When the aqueous cleavage of the Si-O bond of SiF3-OHf(OH)3 (a cluster model of a silicate of Hf) by water (helped by H3PO4) (3 further explicit waters, etchant at 1 mol/L, associative path) is calculated with ωB97M-V/SMD//B3LYP-D4 (remark: this method missed its lab check; the change with temperature is unreliable; the metal has fewer neighbors than in many solids, so may react far more easily than its film; the metal may hold too few waters; forms with a further bridge, which can be much lower, were left out), the Gibbs energy barrier at 80 °C (largest rise from the reactants or any minimum reached first, even off the path) is 53.2 kJ/mol, the log10 of the Eyring rate per bond in s⁻¹ (80 °C, 1 mol/L of etchant) is 5.0, the Gibbs energy barrier at 160 °C (largest rise from the reactants or any minimum reached first, even off the path) is 55.8 kJ/mol and the log10 of the Eyring rate per bond in s⁻¹ (160 °C, 1 mol/L of etchant) is 6.2.
When the aqueous etch step in which OH⁻ breaks the Si-O bond of the Zr-silicate cluster SiF₃-OZr(OH)₃ (microsolvated by 3 extra waters, 1 mol/L etchant, associative route) is calculated with ωB97M-V/SMD//B3LYP-D4 (remark: this method missed its lab check; the change with temperature is unreliable; the metal has fewer neighbors than in many solids, so may react far more easily than its film; the metal may hold too few waters; forms with a further bridge, which can be much lower, were left out), the Gibbs energy barrier at 80 °C (largest rise from the reactants or any minimum reached first) is 45.5 kJ/mol and the log10 of the Eyring rate per bond in s⁻¹ (80 °C, 1 mol/L of etchant) is 6.1.
We ran ωB97M-V/SMD//B3LYP-D4 on the aqueous cleavage of the Si-N bond of SiF2-NH in the ring SiF2NH(SiH2NH)2 (a cluster model of silicon nitride) by water (helped by H3PO4) (3 further explicit waters, etchant at 1 mol/L, associative path) (remark: this method missed its lab check; the change with temperature is unreliable; ωB97M-V's Si-N barriers are far below those from measured etch rates) and found that its Gibbs energy barrier at 80 °C (largest rise from the reactants or any minimum reached first) is 77.1 kJ/mol, its log10 of the Eyring rate per bond in s⁻¹ (80 °C, 1 mol/L of etchant) is 1.5, its Gibbs energy barrier at 160 °C (largest rise from the reactants or any minimum reached first) is 78.3 kJ/mol and its log10 of the Eyring rate per bond in s⁻¹ (160 °C, 1 mol/L of etchant) is 3.5.
When the aqueous cleavage of the Si-H bond of Si-H on the dimer of a nine-atom cage cut from Si(100) and capped with H (a cluster model of silicon) by OH⁻ with N(CH3)4⁺ (explicit solvation by 3 extra waters, 1 molar etchant in preassociated form, associative channel) is calculated with ωB97M-V/SMD//B3LYP-D4 (remark: this method missed its lab check; the change with temperature is unreliable), the Gibbs energy barrier at 80 °C (largest rise from the reactants or any minimum reached first) is 76.5 kJ/mol and the log10 of the Eyring rate per bond in s⁻¹ (80 °C, 1 mol/L of preassociated etchant) is 1.6.
We ran ωB97M-V/SMD//B3LYP-D4 on the aqueous cleavage of the Si-O bond of Si(CH3)2-O in the ring Si(CH3)2O(SiH2O)3 (a cluster model of a low-k organosilicate) by OH⁻ (3 further explicit waters, etchant at 1 mol/L, associative path) (remark: this method missed its lab check; the change with temperature is unreliable) and found that its Gibbs energy barrier at 80 °C (largest rise from the reactants or any minimum reached first) is 78.6 kJ/mol and its log10 of the Eyring rate per bond in s⁻¹ (80 °C, 1 mol/L of etchant) is 1.2.
When In-O bond breaking by H2O in the water-solvated InCl₂(H₂O)-OIn(OH)₂(H₂O) cluster model of In₂O₃ (hydrolytic cleavage in neat water with 3 additional explicit waters) is calculated with ωB97M-V/SMD//B3LYP-D4 (remark: this method missed its lab check; the change with temperature is unreliable; the metal has fewer neighbors than in many solids, so may react far more easily than its film; the metal may hold too few waters; ωB97M-V's barriers on metals are below measured ones; forms with a further bridge, which can be much lower, were left out), the Gibbs energy barrier at 80 °C (largest rise from the reactants or any minimum reached first) is 37.5 kJ/mol, the log10 of the Eyring rate per bond in s⁻¹ (80 °C, in pure water) is 7.3, the Gibbs energy barrier at 160 °C (largest rise from the reactants or any minimum reached first) is 37.0 kJ/mol and the log10 of the Eyring rate per bond in s⁻¹ (160 °C, in pure water) is 8.5.
When the breaking of the Ti-O bond in a cluster model of TiO₂, TiF₃-OTi(OH)₃, by HF with H₃O⁺ participation in the aqueous phase (3 more waters included explicitly, 1 mol dm⁻³ etchant with its components already associated, metal first takes up the new ligand) is calculated with ωB97M-V/SMD//B3LYP-D4 (remark: this method missed its lab check; the change with temperature is unreliable; the metal has fewer neighbors than in many solids, so may react far more easily than its film; the metal may hold too few waters; ωB97M-V's barriers on metals are below measured ones; forms with a further bridge, which can be much lower, were left out), the Gibbs energy barrier at 80 °C (largest rise from the reactants or any minimum reached first) is 50.3 kJ/mol and the log10 of the Eyring rate per bond in s⁻¹ (80 °C, 1 mol/L of preassociated etchant) is 5.4.
We ran ωB97M-V/SMD//B3LYP-D4 on the cleavage of the Al–P bond by H₃PO₄ in water for the AlCl₂(H₂O)-PH₂ cluster model of AlP (3 additional explicit waters, etchant concentration 1 mol/L, via initial coordination of the entering group to the metal) (remark: this method missed its lab check; the change with temperature is unreliable; the vibrations don't confirm a saddle; the metal has fewer neighbors than in many solids, so may react far more easily than its film; the metal may hold too few waters; ωB97M-V's barriers on metals are below measured ones) and found that its Gibbs energy barrier at 80 °C (largest rise from the reactants or any minimum reached first) is 44.6 kJ/mol, its log10 of the Eyring rate per bond in s⁻¹ (80 °C, 1 mol/L of etchant) is 6.3, its Gibbs energy barrier at 160 °C (largest rise from the reactants or any minimum reached first) is 45.8 kJ/mol and its log10 of the Eyring rate per bond in s⁻¹ (160 °C, 1 mol/L of etchant) is 7.4.
We ran ωB97M-V/SMD//B3LYP-D4 on the cleavage of the Si–O bond by aqueous OH⁻ in the SiF₃-OSi(OH)₃ cluster model of SiO₂ (1 M etchant, no further explicit water, associative path) (remark: this method missed its lab check; the change with temperature is unreliable; with so few waters the barrier may be far off) and found that its Gibbs energy barrier at 80 °C (largest rise from the reactants or any minimum reached first) is 86.4 kJ/mol and its log10 of the Eyring rate per bond in s⁻¹ (80 °C, 1 mol/L of etchant) is 0.1.
When Si–Cl bond scission via acid hydrolysis with H₃O⁺(aq) in the post-halogen-etch silicon model cluster Si(SiH₃)₃–Cl (direct path (no adduct), 1 extra explicit water, 1 M etchant) is calculated with ωB97M-V/SMD//B3LYP-D4 (remark: this method missed its lab check; the change with temperature is unreliable; rough, as its top isn't a saddle; with so few waters the barrier may be far off), the Gibbs energy barrier at 80 °C (largest rise from the reactants or any minimum reached first) is 124.4 kJ/mol, the log10 of the Eyring rate per bond in s⁻¹ (80 °C, 1 mol/L of etchant) is -5.5, the Gibbs energy barrier at 160 °C (largest rise from the reactants or any minimum reached first) is 136.6 kJ/mol and the log10 of the Eyring rate per bond in s⁻¹ (160 °C, 1 mol/L of etchant) is -3.5.
When the reaction SiF₃-OSn(OH)₃ + H₃PO₄ (aqueous Si–O cleavage, Sn silicate cluster model) (microsolvated by 3 extra waters, 1 mol/L etchant, associative route) is calculated with ωB97M-V/SMD//B3LYP-D4 (remark: this method missed its lab check; the change with temperature is unreliable; the metal has fewer neighbors than in many solids, so may react far more easily than its film; the metal may hold too few waters; forms with a further bridge, which can be much lower, were left out), the Gibbs energy barrier at 80 °C (largest rise from the reactants or any minimum reached first) is 36.6 kJ/mol, the log10 of the Eyring rate per bond in s⁻¹ (80 °C, 1 mol/L of etchant) is 7.5, the Gibbs energy barrier at 160 °C (largest rise from the reactants or any minimum reached first) is 38.6 kJ/mol and the log10 of the Eyring rate per bond in s⁻¹ (160 °C, 1 mol/L of etchant) is 8.3.
We ran ωB97M-V/SMD//B3LYP-D4 on cleavage of the Si–O bond in Si(OH)₃-OH by OH⁻ in aqueous solution (1 M etchant, no further explicit water, associative path) (remark: this method missed its lab check; the change with temperature is unreliable; with so few waters the barrier may be far off) and found that its Gibbs energy barrier at 80 °C (largest rise from the reactants or any minimum reached first) is 56.2 kJ/mol and its log10 of the Eyring rate per bond in s⁻¹ (80 °C, 1 mol/L of etchant) is 4.6.